acetic acid adsorbed on zinc-blende ZnS(110), with one H2S for each top Zn, a third of them split into SH and H, coverage 0.82 per nm², intact | r2SCAN+rVV10 | shortest hydrogen bond (S-H···O, from the surface's H to the acceptor) 1.87 Å | largest change in C-O bond length on adsorption -0.032 Å | largest change in O-H bond length on adsorption 0.022 Å | largest change in C-H bond length on adsorption -0.005 Å
iPrOH adsorbed on α-cristobalite SiO2(101) with 4.9 F per nm², coverage 0.61 per nm², intact | r2SCAN+rVV10 | shortest hydrogen bond (O-H···O, from the adsorbate's H to the acceptor) 2.26 Å | largest change in C-O bond length on adsorption 0.011 Å